First-principles data

ωB97M-V//r2SCAN+rVV10 predicts that the reaction Al* + F* + H(Me2amd)(g) → Al(Me2amd)* + HF(g) (Me2amd = N,N'-dimethylacetamidinate) at a top Al atom (originally bonded to 3 F and 3 O) on fluorinated α-Al$_2$O$_3$(0001) with 10.2 F/nm² (restructured surface, 1.37 nm² supercell) (remark: not checked against measurements; the starting site has a lower form; the surface has many rebuilt forms, and lower ones may exist) has a reaction energy of the ligand's uptake of -1.30 eV.
ωB97M-V//r2SCAN+rVV10 gives the reaction Ni* + Cl* + Htfac(g) → Ni(tfac)* + HCl(g) (tfac = trifluoroacetylacetonate) at a top Ni atom (originally bonded to 5 Cl) on (10$\bar{1}$4)-oriented NiCl$_2$ surface (1.44 nm² slab cell) (remark: not checked against measurements) a reaction energy of the ligand's uptake of 0.10 eV.
RPBE//r2SCAN+rVV10 predicts that the reaction Hf* + F* + Hacac(g) → Hf(acac)* + HF(g) at a top Hf atom (originally bonded to already come out onto the surface, 6.3 Å from its site, and has 6 F) on m-HfO$_2$($\bar{1}$11) fluorinated to 18.3 F per nm² (restructured surface, 1.31 nm² supercell) (remark: not checked against measurements; the surface has many rebuilt forms, and lower ones may exist; the surface is metastable, as it has a lower form) has a reaction energy of the ligand's uptake of 0.45 eV.
rev-vdW-DF2//r2SCAN+rVV10 gives the reaction Al(C2H5)* + F* + Zn(C2H5)2(g) → Al(C2H5)2* + ZnF(C2H5)(g) at a top Al atom (originally bonded to 5 F) on α-AlF$_3$(01$\bar{1}$2) at its fivefold-coordinated site (1.92 nm² slab cell) (remark: not checked against measurements; a state may be metastable) a reaction energy of the ligand's uptake of 2.36 eV.
rev-vdW-DF2//r2SCAN+rVV10 gives the reaction ZrI* + F* + SiI4(g) → ZrI2* + SiFI3(g) at a top Zr atom (originally bonded to 6 F) on β-ZrF$_4$(100) surface (1.54 nm² slab cell) (remark: not checked against measurements) a reaction energy of the ligand's uptake of 0.04 eV.
HSE06-D3(BJ)//r2SCAN+rVV10 gives the reaction GaI* + F* + HI(g) → GaI2* + HF(g) at a top Ga atom (originally bonded to 5 F) on fivefold site on the (01$\bar{1}$2) surface of GaF$_3$ (2.01 nm² slab cell) (remark: not checked against measurements; a state may be metastable) a reaction energy of the ligand's uptake of 0.00 eV.
RPBE//r2SCAN+rVV10 predicts that the reaction Mo(CO)5* + CO(g) → Mo(CO)6* at the added Mo atom (originally bonded to 4 Mo) on Mo(110) with a single adatom (1.75 nm² slab cell) (remark: not checked against measurements; a ligand lies nearer to the terrace than to the adatom; a state may be metastable) has a reaction energy of the ligand's uptake of 0.05 eV.
RPBE//r2SCAN+rVV10 gives the reaction Zr(NMe2)2* + F* + Ga(NMe2)3(g) → Zr(NMe2)3* + GaF(NMe2)2(g) at a top Zr atom (originally bonded to already come out onto the surface, 6.4 Å from its site, and has 6 F) on m-ZrO$_2$($\bar{1}$11) fluorinated to 18.0 F per nm² (restructured surface, 1.33 nm² supercell) (remark: not checked against measurements; includes a rearrangement of the surface; the surface has many rebuilt forms, and lower ones may exist; the surface is metastable, as it has a lower form) a reaction energy of the ligand's uptake of 0.22 eV.
ωB97M-V//r2SCAN+rVV10 predicts that the reaction ZnCl2* + N2H4(g) → ZnCl2(N2H4)* at a top Zn atom (originally bonded to 3 O) on clean (10$\bar{1}$0)-oriented slab of wurtzite ZnO (1.34 nm² slab cell) (remark: not checked against measurements; a state may be metastable) has a reaction energy of the ligand's uptake of -1.75 eV.
RPBE//r2SCAN+rVV10 predicts that the reaction GaCl3(PMe3)* + PMe3(g) → GaCl3(PMe3)2* at a top Ga atom (originally bonded to 3 O) on clean (010)-oriented β-Ga$_2$O$_3$ slab (1.37 nm² slab cell) (remark: not checked against measurements; a state may be metastable; the surface is metastable, as it has a lower form) has a reaction energy of the ligand's uptake of 0.86 eV.
HSE06-D3(BJ)//r2SCAN+rVV10 predicts that the reaction Sc* + CO(g) → Sc(CO)* at a top Sc atom (originally bonded to 5 F) on fivefold site on the (100) surface of ScF$_3$ (1.62 nm² slab cell) (remark: not checked against measurements) has a reaction energy of the ligand's uptake of -0.64 eV.
rev-vdW-DF2//r2SCAN+rVV10 predicts that the reaction Al* + PMe3(g) → Al(PMe3)* at a top Al atom (originally bonded to 4 F and 2 O) on amorphous-phase AlOF (restructured surface, 1.39 nm² supercell) (remark: not checked against measurements; a state may be metastable; one site of one small amorphous model) has a reaction energy of the ligand's uptake of -0.84 eV.